harmonic transition-state theory on optB88-vdW//rev-vdW-DF2 predicts that Co(CH₃CH(CH₃)NCHCNCH(CH₃)CH₃)* → Co* + CH₃CH(CH₃)NCHCNCH(CH₃)CH₃* on Co/Si-terminated CoSi₂(110) (remark: the same calculation in rev-vdW-DF2 missed its lab check on barriers; an earlier saddle may be higher) has a log10 of the forward rate constant in s⁻¹ (200 °C) of 10.4, a log10 of the forward rate constant in s⁻¹ (300 °C) of 10.8, a log10 of the forward rate constant in s⁻¹ (400 °C) of 11.0 and a log10 of the backward rate constant in s⁻¹ (300 °C, per site at unit coverages) of 5.3. ωB97M-V/SMD//B3LYP-D4 gives Si-Ge bond breaking by HF₂⁻(aq) in SiGe modeled as a Si(OH)₃-Ge(SiH₃)₃ cluster (extra explicit waters: 3, etchant: 1 M, mechanism: associative) (remark: this method missed its lab check; in ωB97M-V/SMD it lies below a neighboring minimum, so is no barrier from that side) a Gibbs energy of the second transition state relative to the separated reactants (Si-Ge breaks, 25 °C) of 22.9 kJ/mol. r²SCAN predicts that a (100)-oriented surface of HfSi₂ [Cmcm, orthorhombic] (C49 structure (c < a < b), relaxed 16.5 Å slab in a 1×1 cell, atoms of the cut plane divided between the halves, one face ending in 1 Hf and 1 Si per cell, the other in 1 Hf and 3 Si per cell, face ending in 1 Hf and 1 Si per cell, Si atom 1.68 Å below the outermost atom) (remark: r2SCAN probably overstates the clean faces' magnetism) has an outward displacement from the bulk site of 0.16 Å, a lateral displacement from the bulk site of 0.09 Å, a Bader charge of -0.78 e, a shortest Si-Si distance of 2.486 Å and an atomic magnetic moment of 0.00 μB. rev-vdW-DF2 gives loss of one H atom from adsorbed AlH(CH₃)₂Cl to the surface, forming Al(CH₃)₂Cl* and H*, on Al-terminated NiAl(100) (remark: this method missed its lab check; a bond is so stretched that an adsorbate may be little more than its pieces) an activation barrier from the adsorbed reactant of 0.72 eV. rev-vdW-DF2 gives the reaction RuH2(PF3)4(g) + 4 O3(g) → Ru(s) + 4 POF3(g) + H2(g) + 4 O2(g) (remark: this method missed its lab check, putting depositions too far uphill) a reaction free energy with each gas at 1 bar (200 °C) of -16.75 eV, a reaction free energy with each gas at 1 bar (300 °C) of -17.27 eV and a reaction free energy with each gas at 1 bar (400 °C) of -17.78 eV. HSE06 predicts that a Fe_C center in cubic diamond (C) (charge -1, spin 1/2, about C3v symmetry, nucleus: C with 4 C at 1.52 to 1.55 Å, 3.84 Å from the atom with the most spin, mean of 3 alike) has a principal ¹³C hyperfine value (smallest in size) of 20.3 MHz, a principal ¹³C hyperfine value (middle in size) of 20.4 MHz, a principal ¹³C hyperfine value (largest in size) of 25.6 MHz and a core-polarization part of the isotropic ¹³C hyperfine coupling of -1.39 MHz. PBEsol ΔSCF on r2SCAN+rVV10 geometries predicts that a surface Ti atom (bonded to 8 Si, and to O of the adsorbate; 0.1 Å above the adsorbate-free surface's top heavy atom) beside reacted SiMe3(OMe) (split into C3H9Si (on Si and Ti) and CH3O (on Ti)) on pristine C54 TiSi₂(001) (adsorbate coverage of 0.64 per nm²) (remark: its lab check passed, but had no case like this; the thin slab distorts; the surface is metastable, as it has a lower form; other products may be lower) has a core-level Ti 2p3/2 binding-energy shift (relative to the substrate's own line) of 0.97 eV. PBEsol at r2SCAN's lattice predicts that the Sc_Hf–C_O complex in polar orthorhombic HfO₂ [Pca2₁, orthorhombic] (charge +3, at a 3-fold site of O, C1 symmetry, local vibrational mode: the highest of 3) (remark: its lab check passed, but had no case like this) has a harmonic wavenumber of 1278 cm-1. GGA-PBEsol gives the band of the Hf-O stretch of OH bonded to Hf (one mode per cell) at the reacting site after the step Hf-O-H* + ZnEt2 → Hf-O-ZnEt* + C2H6 (earlier: HfCl4 binds at O-H and loses Cl as HCl, then H2O replaces the grafted group's Cl with OH, releasing HCl (three times)) on α-cristobalite SiO2(101) with 4.9 single silanols per nm² (1.6 nm² cell) (remark: another conformer than in r2SCAN+rVV10; the product may have lower forms) a mean length of the stretching bonds of 1.997 Å. rev-vdW-DF2 predicts that interstitial O in the W(100) subsurface (1.2 × 10¹⁴ O atoms/cm², most stable position down to a depth of 2.15 Å) has a largest displacement of a host atom of 0.74 Å and a strain energy of the host lattice of 1.93 eV. HSE06 gives a Zn_Ge center in rutile GeO₂ [P4₂/mnm, tetragonal] (charge -1, spin 1/2, about D2h symmetry, nucleus: O with 3 Ge at 1.87 to 1.91 Å, 4.43 Å from the atom with the most spin, mean of 8 alike) an isotropic ¹⁷O hyperfine coupling a of -1.44 MHz, an axial ¹⁷O hyperfine coupling b (A∥ = a + 2b) of -2.41 MHz, a quadrupole coupling eQVzz/h of ¹⁷O of 7.90 MHz, a field-gradient asymmetry η of 0.11, a net spin on the atom (in its Voronoi cell) of 0.012 electrons and a net p spin on the atom (in its PAW sphere) of 0.011 electrons. HSE06 predicts that C on O's site next to Zn on Ga's site in β-Ga2O3 [C2/m] (in its lowest form at each charge) (remark: the pair may not be bound; not checked against measurements) has a relaxation volume (charge -1, Fermi level at the valence band top) of 9.1 Å³, a relaxation volume (charge -1, Fermi level at the conduction band bottom) of 1.7 Å³, a slope of the formation energy with tensile biaxial strain in the (001) plane (charge -1, Fermi level at the valence band top) of -309 meV/% and a slope of the formation energy with tensile strain under uniaxial stress along [100] (charge -1, Fermi level at the valence band top) of -113 meV/%. ωB97M-V/SMD//B3LYP-D4 gives the first intermediate (IM1) of the aqueous SiF₃-OSiH₃ + HF reaction (Si–O cleavage, SiO₂ cluster model) (1 further explicit water, etchant at 1 mol/L, associative path; at this point: adduct) a Si-O Wiberg bond order (bond to the leaving group) of 0.61, an intrinsic atomic orbital charge on the central Si of 2.06 e and an intrinsic atomic orbital charge on the leaving O of -0.96 e. HSE06-D3(BJ)//r2SCAN+rVV10 predicts that the reaction Cl* → Cl(g) (desorption of a radical) at a surface C atom on otherwise H-terminated diamond (111) surface (neighbouring C capped by H, 0.88 nm² simulation cell) (remark: not checked against measurements) has a desorption energy of 3.81 eV. r2SCAN on r2SCAN+rVV10 geometries predicts that a surface Ga atom (bonded to 3 N, and to N of the adsorbate; level with the adsorbate-free surface's top heavy atom) beside intact adsorbed pyridine on clean GaN(101̄0) surface (adsorbate coverage of 1.01 per nm²) has a Bader charge of Ga (ground state) of 1.62 e and a Bader charge of Ga (with the core hole, counting its charge) of 1.94 e. r²SCAN gives an As_O center in sapphire (Al₂O₃) (M_tot = 0 μ_B at q = +1, M_tot = 1 μ_B at q = 0) (remark: a lower electronic state was found; one vibration describes it poorly; such barriers missed their lab check, and real ones can be far lower) a classical capture barrier from the configuration-coordinate curves (electron capture at charge +1) of 0.59 eV and a Marcus capture barrier (electron capture at charge +1) of 0.65 eV. rev-vdW-DF2 gives the reaction Al(EtCp)(CH3)2* → Al(EtCp)(CH3)* + CH3* on Al-terminated Ni2Al3(10-11) (remark: the saddle has no imaginary mode on a rigid slab; the saddle is mainly another motion than the bond's breaking; further bonds break past the saddle) a Al-C distance in the transition state (breaking bond) of 3.26 Å and a zero-point correction to the forward barrier of -0.01 eV. r²SCAN gives O migration by the interstitial mechanism in Ti2AlN [P63/mmc] (remark: not checked against measurements) a migration barrier for diffusion within the (001) plane (without zero-point energy) of 1.68 eV and a migration barrier for diffusion within the (001) plane (with zero-point energy) of 1.66 eV. ωB97M-V//r2SCAN+rVV10 predicts that the reaction ZrH* + F* + H2(g) → ZrH2* + HF(g) at a top Zr atom (originally bonded to 6 F; already out on the surface, 6.4 Å from its lattice site) on fluorinated monoclinic ZrO2(-111), with 18.0 F per nm² (in a rebuilt form of the surface, 1.33 nm² cell) (remark: not checked against measurements; includes a rearrangement of the surface; the surface has many rebuilt forms, and lower ones may exist; the surface is metastable, as it has a lower form) has a reaction energy of the ligand's uptake of 1.88 eV. DD-RSH-CAM gives interstitial C in rock-salt PbSe [Fm-3m] (remark: a lower state may be missing; a charge may not be stable; a further charge may be stable; this method missed its lab check) a highest stable charge of 2 e and a lowest stable charge of -2 e. r²SCAN predicts that an Al vacancy near the interface of pseudomorphic Al0.5Ga0.5N on GaN(0001) (1.6 Å into the Al0.5Ga0.5N from interface 1, the Ga face, (0001), of GaN against Al0.5Ga0.5N, at a site bonded to 4 N, Fermi level at the VBM of GaN, against fcc Al) (remark: one site in one model; the defect moves or rebonds away from this site; not checked against measurements) has a formation energy (charge +3) of 8.95 eV. HSE06 on r2SCAN geometries gives the recoil ejection of Zn from the surface of hydroxylated wurtzite ZnO(0001), with 5.6 bridging OH per nm² (Zn bonded to 4 O atoms of the slab and 2.37 Å lower than the highest atom, initial velocity along the outward normal, 1.08 nm² supercell, T = 0 K) (remark: not checked against measurements) a frozen-atom removal energy (to take neutral Zn far away with every atom frozen) of 7.97 eV. PBEsol ΔSCF on r2SCAN+rVV10 geometries gives a Si atom (bonded to 2 H and 2 N, and to N of the surface) of intact adsorbed SiH2(NEt2)2 on bare, distorted (100) surface of cubic TaN (adsorbate coverage of 0.65 per nm²) (remark: its lab check passed, but had no case like this; the thin slab distorts; the surface is metastable, as it has a lower form; the slab is probably too thin, so it may be 0.4 eV off) a core-level Si 2p3/2 binding energy (from the Fermi level, calibrated to one measured line) of 102.03 eV. RPBE//r2SCAN+rVV10 gives the reaction SiH3Cl(g) → SiH3* + Cl* (dissociative adsorption) at two top atoms that face each other across a trough (bare Si and bare Si) on Si(110) surface with all other surface sites capped by H (1.25 nm² simulation cell) (remark: not checked against measurements) an adsorption energy before reaction (negative if bound) of 0.15 eV and a reaction energy (from the separated reactants to the product) of -1.64 eV.